Formula & Symmetry & System & Theory & Remark & Result \\
\hline
surface step Mo((CH$_{3}$)$_{3}$CN)(N(CH$_{3}$)$_{2}$)2* → Mo(N(CH$_{3}$)$_{2}$)2* + (CH$_{3}$)$_{3}$CN* on the Si-terminated Mo$_{5}$Si$_{3}$(110) surface & - & - & optB88-vdW//rev-vdW-DF2 & the same calculation in rev-vdW-DF2 missed its lab check; no saddle was found on the path & energy of the proposed path's top above the adsorbed reactant 0.43 eV \\
bare Rh(111) & - & C atom (in C5H7O2; bonded to H and 2 C, and to Rh of the surface) of the adsorbed product of the step Cu(acac)2 → Cu(acac)* + acac*, coverage 1.01 per nm² & RPBE ΔSCF on r2SCAN+rVV10 geometries & not checked against measurements; the product may have lower forms & core-level C 1s binding-energy shift (relative to C bonded to 4 H in gaseous CH4, after adding the adsorbate-free surface's work function) -2.00 eV \\
amorphous Ga-Zn-O with Ga:Zn = 1:2 & - & Ga atom (bonded to 4 O; 3.62 Å from the defect) at interstitial H (charge -1; as a hydroxyl; nearest metals Zn at 2.4 Å, Zn at 2.5 Å, Ga at 2.6 Å, Zn at 2.7 Å and Ga at 3.2 Å) & LAK on r2SCAN geometries & such values missed their lab check; a learned potential made the glass; the structure isn't a minimum in HSE06; metals trap two of the electrons, and in HSE06 such forms are almost never as stable as charge +1; includes a lasting rearrangement of the glass & quadrupole coupling C_Q of ⁷¹Ga -6.0 MHz \\
GaN & - & arsenic-for-nitrogen substitution adjacent to an arsenic-for-nitrogen substitution, charge +1, spin 1/2, about Cs symmetry, nucleus: Ga with 3 N at 1.92 to 1.93 Å and 1 As at 2.28 Å, 2.28 Å from the atom with the most spin, mean of 2 alike & HSE06 & the isotropic part lacks core polarization & principal ⁶⁹Ga hyperfine value (smallest in size) -24.3 MHz; principal ⁶⁹Ga hyperfine value (middle in size) -25.8 MHz; principal ⁶⁹Ga hyperfine value (largest in size) -28.6 MHz \\
rutile GeO$_{2}$ & - & vacancy-mediated zirconium diffusion on the germanium sublattice, path: the lowest for long-range travel along one line, charge -4 & r²SCAN & a rival form or path lies close; not checked against measurements & migration volume (positive if pressure raises the barrier) 1.1 Å³; slope of the migration barrier with tensile biaxial strain in the (001) plane 110 meV/%; slope of the migration barrier with tensile strain under uniaxial stress along [100] (minimum over orientations) -24 meV/%; slope of the migration barrier with tensile strain under uniaxial stress along [100] (maximum over orientations) 82 meV/% \\
Ti$_{2}$CN & #141 & vacancy-mediated migration of antimony, ordered compound, not a random alloy, X_Ti–V_Ti pair (X = migrating atom) & PBEsol on r2SCAN geometries & not checked against measurements; activation energies built on it missed their lab check & migration barrier (in all three dimensions) 4.53 eV; top of the highest hop in which the guest moves (above the lowest guest-vacancy pair) 2.73 eV \\
PtAl2 & Fm-3m & Ir migration by the vacancy mechanism, on Al's site, paired with a vacancy of Al & RPBE on r2SCAN geometries & the same calculation in r2SCAN missed its lab check & activation energy of diffusion at a fixed vacancy concentration 1.11 eV \\
thermal ALD of CuAl on Al/Cu-terminated η2-CuAl(001) (axes b < c < a) from Cu(hfac)2, then Al(CH3)3, then H2 & - & doses: 10 Pa for 2 s then 100 Pa for 10 s then 100 Pa for 10 s, with 5 s purges, hfac: hexafluoroacetylacetonate & a mean-field microkinetic model on rev-vdW-DF2 (worse than guessing on published processes) & this model missed its lab check; the precursor already loosens a ligand as it lands; the model has no sink for the precursor's carbon, so any that stays limits growth; saturation is unsure, as dense layers rebuild the surface; the cycles deposit an excess of the co-reactant's metal, with solid Al2O3 favoured; the co-reactant alone keeps depositing its own metal & net Al growth per cycle (400 °C) 3.6 atoms/nm²; net Cu growth per cycle (400 °C) 0.00 atoms/nm² \\
P-for-Ni substitution at the coincidence-site-lattice interface of NiSi$_{2}$(111) (Si-terminated) and TaN(0001) (WC-type, Ta-terminated) & - & most open Ni site, solute density 1/0.88 nm⁻², coincidence cell 7:12, twist 10.9°, ε(TaN) = -1%, -1% & r²SCAN & not checked against measurements; an idealized interface, with no sites tried inside the TaN; the solute relaxes over 1 Å off that site & segregation energy from a substitutional site in bulk NiSi2 (negative if bound) -1.58 eV \\
TiN(111) where the next N layer is entirely NH & - & reaction N-TiCl3* + N2H4 → N-TiCl2(NHNH2)* + HCl (co-reactant's ligand exchange; following N-H* + TiCl4 → N-TiCl3* + HCl; the grafted Ti is bonded to one N and two NH of the surface), surface supercell of 0.93 nm² & rev-vdW-DF2//r2SCAN+rVV10 & r2SCAN+rVV10 missed its lab check on barriers & activation barrier (from the adsorbed state) 1.54 eV; transition-state energy (relative to the separated reactants) 0.58 eV; reverse barrier (from an intermediate) 0.07 eV; overall barrier (largest rise from any state to a later one, desorption included) 1.87 eV \\
WCl5 adsorbed on Si(111), with one Cl on each top Si atom & - & coverage 0.87 per nm², intact & HSE06-D3//r2SCAN+rVV10 & not checked against measurements & adsorption energy (negative if bound) -0.49 eV \\
AlSb & F-43m & Co on Al's site, charge -1, 3 unpaired electrons, no free-carrier scattering, 1e20 defects/cm³ & r2SCAN + T-matrix and Boltzmann transport & this method missed its lab check on dopants that give free carriers; the defect's scattering is probably a little low; leaves out scattering by the defect's spin or reorientation & mean phonon-defect scattering rate (0.5 THz) 0.023 ns⁻¹; mean phonon-defect scattering rate (1 THz) 0.47 ns⁻¹; mean phonon-defect scattering rate (1.5 THz) 4.7 ns⁻¹; mean phonon-defect scattering rate (2 THz) 11 ns⁻¹; mean phonon-defect scattering rate (3 THz) 16 ns⁻¹ \\
MgO & - & nitrogen-for-oxygen substitution, total magnetic moment 0 μB for q = +3 and 1 μB for q = +2 & HSE06 & it has rearranged away from the named sites; a lower electronic state was found; one charge is never the lowest (negative U); the carrier changes its orbital on the way; one vibration describes it poorly; such barriers missed their lab check, and real ones can be far lower & classical capture barrier from the configuration-coordinate curves (hole capture at charge +2) 0.87 eV \\
OH-functionalized amorphous Ta$_{2}$O$_{5}$ at 4.7 OH/nm² & - & etch step *Ta + *OH + HF(g) → *Ta-F + H2O(g) (HF turning OH into H2O), before the step the site Ta has bonds to O of 1.90, 1.90, 1.90, 2.04, 2.09 and 2.10 Å, 1.27 nm² slab cell & HSE06-D3(BJ)//r2SCAN+rVV10 & not checked against measurements; a higher saddle may lie on the way; one patch of a glass that a learned potential made; other bonds change too; the saddle covers only a later part of the step; the surface is metastable, as it has a lower form & activation barrier (from the adsorbed state) 0.57 eV \\
amorphous form of Ga$_{2}$O$_{3}$ & - & Ga atom (bonded to 5 O; 3.89 Å from the defect) at interstitial H (charge -1; as H on metal; nearest metals Ga at 1.5 Å, Ga at 2.5 Å, Ga at 2.8 Å, Ga at 3.2 Å and Ga at 3.4 Å) & r²SCAN & not checked against measurements; a learned potential made the glass; usually not the lowest form at this charge; without the cell's charged background, about 0.2 eV higher per unit of positive charge; with the core hole its sign may differ & initial-state Ga 1s binding-energy shift (relative to its element's mean in the defect-free film) 0.12 eV; initial-state Ga 1s binding-energy shift (relative to the same atom without the defect) -0.33 eV \\
the reaction HCOOH* → HCOO* + H* on Ru(10-15) precovered with 5.9 C2H5 per nm² & - & 1.35 nm² cell & RPBE//rev-vdW-DF2 & the layer has a lower arrangement that the search missed; the layer rearranges into a higher form than its reference, and a lower one may exist; the search may have missed a lower arrangement of the layer; any barrier to entering the layer is left out & energy of the transition state relative to the gas-phase reactant 1.18 eV \\